{"compound": "a free-standing (110) film of 8 cation layers cut from polar orthorhombic (Pca21) Hf0.5Zr0.5O2", "system": "polar axis c, Hf and Zr in alternate planes, with 1 × (O replaced by 2 F) on each face per 37 Å² cell", "method": "r2SCAN+rVV10", "remark": "not checked against measurements", "effective coordination number in cation layer 1 (counted from the surface, mean of both faces)": 5.8, "effective coordination number in cation layer 2 (counted from the surface, mean of both faces)": 6.5, "effective coordination number in cation layer 3 (counted from the surface, mean of both faces)": 6.8, "effective coordination number in cation layer 4 (counted from the surface, mean of both faces)": 6.75}
{"compound": "a free-standing (101) film of 5 cation layers cut from polar orthorhombic (Pca21) HfO2", "system": "polar axis c, bare", "method": "r2SCAN+rVV10", "remark": "not checked against measurements; it may have no barrier to the lower form; only metastable", "effective coordination number in cation layer 1 (counted from the polarization's positive face)": 4.4, "effective coordination number in cation layer 2 (counted from the polarization's positive face)": 6.1, "effective coordination number in cation layer 3 (counted from the polarization's positive face)": 6.8, "effective coordination number in cation layer 4 (counted from the polarization's positive face)": 6.5, "effective coordination number in cation layer 5 (counted from the polarization's positive face)": 5.0}